DFT (r2SCAN) predicts that H substituting for C (next to 4 Nb and 2 Ta) in TaNb3C4 (space group C2/m) (25% H) has a DOS near EF (about ±0.4 eV) of 0.305 states/eV per atom.

DFT (r2SCAN) gives a neutral C vacancy in Zr2CSn MAX phase (space group P63/mmc) (32-atom cell) a DOS near EF (about ±0.4 eV) of 0.429 states/eV per atom.